At the r2SCAN+rVV10 level, BiO₂(201̄) [C2/c] shows a specific surface energy of 1.12 J m⁻².
According to r2SCAN+rVV10, the (331) surface of LiInSi [F-43m] (remark: may be polar) has a specific surface energy of 0.91 J m⁻².
At the r²SCAN level, HfTi₅GaSbH₂ [P4/mmm] shows a mean atomic volume of 14.2 Å^3/atom.
According to HSE06, Ru₂ZnAs₂ [P4̄c2] has a mean atomic volume of 15.1 Å^3/atom.
At the phonons at Γ and the response to a field (r2SCAN) level, LuCu2InTe4 [I-4] (temperature: 600, bands: hse06, carriers: holes, doping: 19) shows a DC dielectric constant specified in the AMSET settings of 11.4 and an effective polar optical phonon energy ħω_po of 19 meV.
According to r2SCAN+rVV10, K₃Ti₃Bi₅Te [P6̄m2] has a calculated band gap of 0.00 eV.
According to r²SCAN, Hf₂O [P3̄1m] has a mean atomic volume of 15.3 Å^3/atom.
At the r²SCAN level, Ta₃W₄B₂(041) [Cmmm] shows a specific surface energy of 3.93 J m⁻².
At the r2SCAN+rVV10 level, AgAuAs₂Te₂ [P2₁] shows a mean free path above which phonons carry half of the heat at 300 K (Boltzmann transport, r²SCAN) of 19.7 nm and a four-phonon contribution to the total scattering rate of heat-carrying phonons at 300 K (BTE, r2SCAN) of 31.1 %.
At the r²SCAN level, Cu₄SnAs₄P₆ [R3m] shows a density ρ of 4.68 g/cm^3, an energy relative to competing phases of 74 meV atom⁻¹ and an atomization energy per atom of 3.43 eV per atom.
According to Boltzmann equation in r2SCAN+U, NiO2 [Fd-3m] (temperature: 300) has an isotropically averaged lattice contribution to the thermal conductivity at 300 K (DFT+U, r2SCAN functional) of 96.0 W/(m K), a r2SCAN+U BTE phonon thermal conductivity κ_ph in the direction of poorest heat conduction at 300 K of 95.99 W/(m K), a r2SCAN+U Boltzmann-transport phonon thermal conductivity anisotropy factor (highest/lowest direction) at T = 300 K of 1.00, a mean relative phonon linewidth at 300 K (BTE, r2SCAN+U) of 0.16 % and a wave-like tunneling fraction of the lattice thermal conductivity at 300 K from the Boltzmann transport equation with r2SCAN+U of 0.61 %.
At the HSE06 level, CdBe5Se6 [Cm] shows a calculated band gap of 3.39 eV.
At the a model fitted to full electron-phonon transport (PBEsol, on bands fitted to HSE06's) level, GeSi7C8 [C2] (remark: not converged) shows a maximum p-type power factor (direction-averaged, from a model fitted to full matrix elements) of 120 μW/(cm K²) and a maximum n-type power factor (direction-averaged, from a model fitted to full matrix elements) of 120 μW/(cm K²).
According to r2SCAN+rVV10, the (210) surface of Na4AgAlTe4 [Pbca] has a specific surface energy of 0.35 J m⁻².
According to r²SCAN, LaAlO(103) [P4/nmm] has a specific surface energy of 0.50 J m⁻².
At the HSE06 level, Ba₃TeO₆ [I4₁/a] shows a calculated band gap of 5.21 eV.